Calculated properties

[revPBE+D3(BJ)] Ag2O (space group P-3m1), fixed Ag2F cell: elastic modulus C13 = 43.20 GPa, elastic modulus C33 = 111.4 GPa, elastic modulus C44 = 16.90 GPa, νH = 0.348, aggregate compressional wave velocity VP = 3.460 km s⁻¹, S-wave velocity of the polycrystalline material = 1.669 km s⁻¹
[DFT-PBE] TaNbP2 (space group P-6m2): elastic modulus C13 = 146.3 GPa, elastic modulus C33 = 408.9 GPa, elastic modulus C44 = 190.8 GPa
[DFT-PBE] wurtzite CdTe (space group P63mc): elastic modulus C13 = 23.59 GPa, elastic modulus C33 = 65.40 GPa, elastic modulus C44 = 11.56 GPa, νH = 0.335, aggregate compressional wave velocity VP = 3.175 km s⁻¹, S-wave velocity of the polycrystalline material = 1.583 km s⁻¹ [lab value: CdTe (zincblende, F-43m): Poisson's ratio 0.41, longitudinal speed of sound 3.4 km/s (300 K), transverse speed of sound 1.7 km/s (300 K)]
[DFT-PBEsol] TaRhCo2 (space group P4/mmm): elastic modulus C13 = 197.8 GPa, elastic modulus C33 = 416.2 GPa, elastic modulus C44 = 195.2 GPa, Drude plasma energy ħω_p averaged over directions = 4.638 eV, intraband plasma energy for polarisation parallel to the basal plane = 4.573 eV, intraband plasma energy for polarisation parallel to the c axis = 4.764 eV
[DFT (LDA)] InS (space group P63/mmc): elastic modulus C13 = 18.85 GPa, elastic modulus C33 = 51.53 GPa, elastic modulus C44 = 12.69 GPa
[GFN1-xTB (tight binding)] NbS2 (space group P-3m1): elastic modulus C13 = 54.27 GPa, elastic modulus C33 = 214.2 GPa, elastic modulus C44 = 19.56 GPa
[DFT-PBE] Cs2IBr (space group P4/mmm): elastic modulus C13 = 4.55 GPa, elastic modulus C33 = 23.91 GPa, elastic modulus C44 = 3.73 GPa, νH = 0.279, aggregate compressional wave velocity VP = 2.097 km s⁻¹, S-wave velocity of the polycrystalline material = 1.160 km s⁻¹
[DFT-PBEsol] hexagonal WN (space group P-6m2): elastic modulus C13 = 280.1 GPa, elastic modulus C33 = 757.2 GPa, elastic modulus C44 = 126.4 GPa, νH = 0.306, aggregate compressional wave velocity VP = 6.334 km s⁻¹, S-wave velocity of the polycrystalline material = 3.349 km s⁻¹